DFT results

Formula, Symmetry, Method, Remark, Mixing energy relative to NaMoO3 and LiMoO3 in the R-3c structure [meV/atom]
NaLiMo2O6, R32, PET-MAD-S 1.6 (machine-learned potential), doubtful: the cell and its end members may not have kept one structure, 19.55